Computed values

Compound  Functional  Shortest interfacial contact distance [angstrom]  Interface dipole potential step ΔV [eV]
R-3m PtCoO2(01-12)/P63mc GaN(0001)B interface, fit 2  r2SCAN+rVV10  1.93  -1.27
Fd-3m LaPt2(110)/Fm-3m CaF2(110) interface  r2SCAN+rVV10  2.42  1.57
Pm-3m LuPd(100) on Fm-3m NaF(100)  r2SCAN+rVV10  2.60  1.36
P-62m TaN(10-10)/R-3c GaF3(01-12) interface  r2SCAN+rVV10  2.06  -2.32